{"formula": "Ge (Fd-3m) doped with 0.781 at.% substitutional Bi (3.4×10²⁰ cm⁻³)", "case": "periodic neutral impurities, r2SCAN lattice of the undoped host", "xc": "DFT-r2SCAN", "remark": "not checked against measurements; rough, as the carriers share unlike valleys", "theoretical strain-induced band-gap shift (dopant lattice strain only) [eV]": -0.028}
{"formula": "pre-reaction complex of the gas-phase reaction Al(CH3)3 + SiF(OSiH3)3 → Al(CH3)2F + Si(CH3)(OSiH3)3", "case": "singlet; second reactant: a molecular model of a fluoride; surface modeled: silica", "xc": "PW6B95-D3(BJ)//ωB97X-D3(BJ)", "remark": "not checked against measurements", "H_rel (298 K, separated reactants as zero) [kJ/mol]": -55.0}
{"formula": "clean monoclinic HfO2(-111) surface", "case": "etch step *Hf + *OH + HBr(g) → *Hf-Br + H2O(g) (HBr turning OH into H2O; once the site has reacted with 1 HBr), surface unit cell of 1.31 nm²", "xc": "ωB97M-V//r²SCAN+rVV10", "remark": "not checked against measurements; other bonds change too", "overall activation energy with desorption included, taken as the largest climb from any state to a later one [eV]": 0.60}
{"formula": "a 3-atom Rh cluster on θ-TaN(0001), with a full layer of NH in the places of the next N", "case": "lowest form found, unreacted with the surface", "xc": "DFT-PBEsol", "remark": "the same calculation in r2SCAN+rVV10 missed its lab check; rests on an intact structure that is metastable against reacting with the surface; an idealized termination", "−E_form per atom of the adsorbed cluster, relative to isolated adatoms (positive = stable) [eV]": 0.80, "detachment energy of one atom to an isolated adatom [eV]": 1.78, "formation energy per atom relative to the bulk metal [eV]": 3.21, "binding energy per atom relative to free atoms (positive = bound) [eV]": 3.47}
{"formula": "gas-phase reaction SnMe3(O2CH) → SnHMe3 + CO2", "xc": "PBE0-D3(BJ)", "remark": "not checked against measurements", "heat of reaction at 298 K (ΔH, negative if exothermic) [kJ/mol]": 50.8, "reaction entropy ΔS_r (298 K, 1 bar) [J/(mol K)]": 133}
{"formula": "H/Ge(001)-(2×1)", "case": "reaction GaCl3(g) + H* → GaCl2* + HCl(g) (exchange with a surface group; the two bonds swap partners) at a surface Ge atom, surface cell area 2.56 nm²", "xc": "transition-state theory on RPBE//r²SCAN+rVV10", "remark": "not checked against measurements; a lower path may exist", "log10 of the reaction rate per free site in s⁻¹ from the gas at 1 Torr and 300 °C": -7.9, "log10 of the reaction rate per free site in s⁻¹ from the gas at 1 Torr and 400 °C": -6.4, "log10 of the reaction rate per free site in s⁻¹ from the gas at 1 Torr and 500 °C": -5.2}
{"formula": "4H-silicon carbide", "sg": "P6_3mc", "case": "Ti interstitial, 4H polytype, charge +3, spin 1/2, about Cs symmetry, nucleus: Si with 4 C at 1.77 to 2.04 Å and 1 Ti at 2.31 Å, 2.31 Å from the atom with the most spin, mean of 2 alike", "xc": "r²SCAN on HSE06 geometries", "remark": "a mean over unlike nuclei or directions; the isotropic part lacks core polarization", "isotropic part of the ²⁹Si hyperfine tensor [MHz]": 7.89, "anisotropic HF interaction constant b for ²⁹Si (defined by A∥ = a + 2b) [MHz]": -1.59}
{"formula": "interstitial H in amorphous In-Ga-Zn oxide (In:Ga:Zn = 2:1:1)", "case": "charge +1, as a hydroxyl whose O is bonded to Zn at 2.04 Å, In at 2.14 Å, Ga at 2.18 Å, with the next O 1.53 Å from H", "xc": "DFT-r2SCAN", "remark": "a learned potential made the glass; this method's wavenumbers just missed their lab check", "harmonic O-H stretching frequency [cm^-1]": 2594, "oxygen–hydrogen bond length [Å]": 1.022, "Bader atomic charge of H [e]": 0.62}
{"formula": "amorphous SiO2 with 4.1 OH per nm²", "case": "reaction O-[C3H9Si]* + MoOF4 → O-MoOF3* + [C3H9Si]F at a full inhibitor layer of (dimethylamino)trimethylsilane (bound by SiMe3(NMe2) + H* → SiC3H9* + C2H7N; 2.8 per nm²), 1.45 nm² cell", "xc": "HSE06-D3(BJ)//r²SCAN+rVV10", "remark": "not checked against measurements; one patch of a glass that a learned potential made; the separated products may be too high; the slab has a lower form", "ΔE, separated reactants → separated products [eV]": 0.04}
{"formula": "the gas-phase ion-pair formation e⁻ + AsCl2(NCO) → AsCl(NCO)⁺ + Cl⁻ + e⁻", "xc": "r²SCAN-D4//ωB97X-D3(BJ)", "remark": "not checked against measurements", "thermochemical reaction threshold ΔE(0 K) [eV]": 7.98}
{"formula": "CH2CHCHCH2* on Ir(111)", "xc": "detailed balance with unit sticking on rev-vdW-DF2", "remark": "this method missed its lab check on binding energies", "log10 of the rate constant for desorption in s⁻¹ at 200 °C": -6.4, "log10 of the rate constant for desorption in s⁻¹ at 300 °C": -2.0, "log10 of the rate constant for desorption in s⁻¹ at 400 °C": 1.0}
{"formula": "amorphous Al2O3 with 7.2 OH/nm²", "case": "1,3-dimethylimidazol-2-ylidene adsorbed, 1.11 nm² surface unit cell", "xc": "transition-state theory on optB88-vdW//r²SCAN+rVV10", "remark": "not checked against measurements; one patch of a glass that a learned potential made; the slab has a lower form", "Arrhenius E_des for intact molecular desorption at 250 °C [eV]": 1.84, "decadic logarithm of the molecular desorption rate constant in s⁻¹ at 150 °C": -3.9, "decadic logarithm of the molecular desorption rate constant in s⁻¹ at 250 °C": 0.3, "decadic logarithm of the molecular desorption rate constant in s⁻¹ at 350 °C": 3.1, "decadic logarithm of the molecular desorption rate constant in s⁻¹ at 450 °C": 5.2}
{"formula": "gas-phase dissociative ionization e⁻ + InH2Me → InH2⁺ + CH3 + 2 e⁻", "xc": "PBE0-D3(BJ)//ωB97X-D3(BJ)", "remark": "not checked against measurements", "thermochemical reaction threshold ΔE(0 K) [eV]": 9.34}
{"formula": "RuTi", "sg": "Pm-3m", "case": "substitutional Mo on the Ti site", "xc": "DFT-r2SCAN", "remark": "not checked against measurements", "solution energy of Mo relative to bulk Mo and bulk Ti [eV]": 2.17}
{"formula": "cubic diamond (carbon)", "case": "F on a lattice site, charge -1, spin 1, about C3v symmetry, nucleus: C with 4 C at 1.52 to 1.55 Å, 2.33 Å from the atom with the most spin, mean of 3 alike", "xc": "PBEsol on HSE06 geometries", "¹³C isotropic hyperfine parameter a_iso [MHz]": 18.8, "¹³C anisotropic hyperfine parameter b (A∥ = a + 2b) [MHz]": 1.84, "Voronoi atomic spin population ρ [electrons]": 0.032}
{"formula": "Ti-doped layered hexagonal Al0.67Sc0.33N with charge-compensating cation vacancies (Ti on 18.8%, vacancies on 6.25% of cation sites), layers held flat", "case": "unstressed, disorder represented by a single Al20Sc16Ti9N48 quasirandom cell", "xc": "r²SCAN+rVV10", "remark": "not checked against measurements", "a-axis lattice constant [Å]": 3.470, "unit-cell parameter c [Å]": 4.313}
{"formula": "gaseous ReO⁺", "case": "quintet, cation of: rhenium monoxide", "xc": "r²SCAN-D4//ωB97X-D3(BJ)", "remark": "the singlet is spin-contaminated, so the true gap may differ much; a ground state's spin is unsure", "electronic energy difference (singlet minus quintet) [eV]": 0.47}
{"formula": "organosilicate glass (SiCOH) with CH3/Si = 1/3 (Si30C10O55H30 model)", "case": "one CH4 molecule, at the bottleneck in one periodic cell, closest contact 2.02 Å between H of the gas and H of the glass, opening centred 1.74 Å from the nearest atom of the undisturbed structure", "xc": "r²SCAN+rVV10", "remark": "not checked against measurements; the glass is a bond-switching model", "activation energy of permeability (peak of the lowest-barrier path across the glass, gas-phase reference) [eV]": 0.07, "overall diffusion barrier along the optimal minimum-energy path (MEP) through the glass, referenced to the lowest-energy site [eV]": 0.35, "ΔE_ZPE for the barrier to permeation [eV]": 0.06}
{"formula": "diamond cubic Si", "sg": "Fd-3m", "case": "Ge on Si's site next to Zn on Si's site, charge -1, spin 1/2, about Cs symmetry, nucleus: Si with 3 Si at 2.33 to 2.36 Å and 1 Zn at 2.35 Å, 3.88 Å from the atom with the most spin, mean of 2 alike", "xc": "DD-PBE0 on HSE06 geometries", "remark": "sensitive to the k-mesh", "Voronoi atomic spin population ρ [electrons]": 0.033}
{"formula": "a-InGaZnO4 cooled at a rate of 3 × 10¹² K/s", "case": "Zn atom (bonded to 4 O; 2.92 Å from the defect) at interstitial H (charge -1; as a hydroxyl; nearest metals Ga at 2.4 Å, Zn at 2.5 Å, Zn at 2.9 Å, Zn at 2.9 Å and Ga at 3.1 Å)", "xc": "HSE06 on r²SCAN geometries", "remark": "such values missed their lab check; a learned potential made the glass; metals trap two of the electrons, and in HSE06 such forms are almost never as stable as charge +1", "⁶⁷Zn quadrupolar coupling constant C_Q [MHz]": -10.6}
{"formula": "the gas-phase ligand exchange MoO2Br2 + AlH3 → MoH(O)2Br + AlH2Br", "xc": "ωB97X-D3(BJ)", "internuclear separation of the reacting Mo–Br bond in the first reactant [Å]": 2.38, "Mayer bond order (MBO) of the reactive Mo–Br bond in the first reactant": 1.03, "Hirshfeld charge of Mo in the first reactant [e]": 0.83, "length of the reacting Al–H bond in the second reactant [Å]": 1.59, "second-reactant Mayer bond order for the Al–H bond that undergoes reaction": 0.95, "Hirshfeld charge on Al in the second reactant [e]": 0.49}
{"formula": "gaseous MoBr(CO)4⁺", "case": "singlet, cation of: bromotetracarbonylmolybdenum", "xc": "ωB97X-D3(BJ)", "remark": "a ground state's spin is unsure", "Hirshfeld charge of the molybdenum atom [e]": 0.54, "Hirshfeld charge of the bromine atom [e]": -0.02, "Hirshfeld q_min(CO ligand) [e]": 0.11, "max. signed Hirshfeld charge on one CO ligand [e]": 0.14}
{"formula": "porous OSG (SiCOH) with CH3/Si = 2/3 (Si27C18O45H54 cell)", "case": "reaction Si-CH3 + HF → Si-F + CH4 of one molecule with one Si-CH3 bond, product geometry after breaking one typical 1.84 Å bond that joined the target Si (neighbors: 3 O, 1 C) to the leaving C (neighbors: 3 H, 1 Si, angles to this bond 111°, 111° and 111°)", "xc": "r²SCAN+rVV10", "remark": "the glass is a bond-switching model", "Bader charge on the attacked Si atom [e]": 3.28, "Bader charge on the F atom of the molecule [e]": -0.85}
{"formula": "aqueous-phase scission of the silicon–oxygen bond in SiF3-OSi(OH)2F (a molecular model for SiO2) by the OH⁻ ion", "case": "extra explicit waters: 3, etchant: 1 M, mechanism: associative, path: alternative to the lowest found", "xc": "r²SCAN-D4/SMD//B3LYP-D4", "remark": "this method missed its lab check; the vibrations don't confirm a saddle", "overall free-energy barrier ΔG‡ (25 °C, largest climb from the reactants or any earlier minimum) [kJ/mol]": 61.8}
{"formula": "second intermediate in the aqueous cleavage of the Al-O bond of Al(OH)2(H2O)-OAl(OH)2(H2O) (a cluster model of Al2O3) by HO2⁻ (keeping its O-O bond)", "case": "3 further explicit waters, etchant at 1 mol/L, a path on which the metal first binds the new group; at this point: with the bond whole and a new group other than water on the metal", "xc": "B3LYP-D4/C-PCM", "length of the Al–O bond to the leaving group [Å]": 1.738}
{"formula": "aqueous-phase reaction [Hf(OH)2(H2O)6]²⁺ + H4SiO4 → [Hf(H3SiO4)(OH)(H2O)5]²⁺ + 2 H2O", "case": "ligand, in any protonation state: silicate", "xc": "PBE0-D3(BJ)/SMD//B3LYP-D4 with 12 explicit outer waters", "remark": "not checked against measurements, and ωB97M-V/SMD's mean absolute error on binding constants is 1.8 log units", "base-10 logarithm of the equilibrium constant at 25 °C": 4.4}
{"formula": "fcc gold", "case": "H interstitial, lowest-energy structure on the migration pathway", "xc": "RPBE", "remark": "the same calculation in PBEsol missed its lab check", "isotropic elastic dipole (positive for lattice expansion) [eV]": 3.9}
{"formula": "Y/Nb co-doped tetragonal Hf0.5Zr0.5O2 (P42/nmc) with 12.5% Y and 12.5% Nb on the cation sites", "case": "unstressed, disorder represented by a single Hf12Zr12Y4Nb4O64 quasirandom cell", "xc": "DFT-PBEsol", "remark": "not checked against measurements", "shortest lattice parameter of the pseudocubic cell [Å]": 5.087, "middle pseudocubic lattice parameter [Å]": 5.101, "pseudocubic long-axis length [Å]": 5.171}
{"formula": "Rh(111) at a terrace loading of 4.0 Br/nm²", "case": "etch step *RhBr + *Br → RhBr2(g) (the Rh is an adatom, and takes Br from the terrace), surface unit cell of 0.99 nm²", "xc": "r²SCAN+rVV10", "remark": "not checked against measurements; r2SCAN+rVV10's magnetism here may be an artefact; the open-shell product is less sure", "energy of the desorbed gaseous product relative to its adsorbed state [eV]": 4.59, "E_des (from the most stable adsorbed form found) [eV]": 4.68}
{"formula": "HCl-covered rutile SnO2(110) (2.3 HCl/nm², initially bare)", "case": "removal of one surface atom as H2O(g), surface unit cell of 1.29 nm²", "xc": "HSE06//r²SCAN+rVV10", "remark": "not checked against measurements; an upper bound; sensitive to the slab's thickness", "lowest removal energy found among the sites, with any ligands supplied by the surface [eV]": 3.43}
{"formula": "Ru(0001) with one hcp-bound O atom per four top-layer Ru atoms (2×2 periodicity)", "case": "intact adsorbed acetic acid, adsorbate coverage of 0.99 per nm²", "xc": "r²SCAN on r²SCAN+rVV10 geometries", "Φ (with adsorbate) [eV]": 4.34}
{"formula": "amorphous In-Ga-Zn oxide (In:Ga:Zn = 2:1:2)", "case": "O atom (bonded to 1 In and 3 Zn; 2.84 Å from the defect) at interstitial H (charge -1; as a hydroxyl; nearest metals In at 2.6 Å, In at 2.6 Å, Zn at 2.7 Å, Zn at 2.8 Å and Zn at 3.0 Å)", "xc": "DFT-r2SCAN", "remark": "such values missed their lab check; a learned potential made the glass; it may ionize in a larger cell; metals trap two of the electrons, and in HSE06 such forms are almost never as stable as charge +1; includes a lasting rearrangement of the glass", "¹⁷O quadrupole coupling constant (C_Q) [MHz]": -3.06, "quadrupolar asymmetry parameter η_Q": 0.20}